A7 antimony
functional: PBE+D4
density of states within about 0.4 eV of the Fermi energy: 0.215 states/eV per atom

HfNbAlC (space group P-3m1), (10-10) surface, 5.5 Å film
functional: DFT-PBE
density of states within about 0.2 eV of the Fermi energy: 0.717 states/eV per atom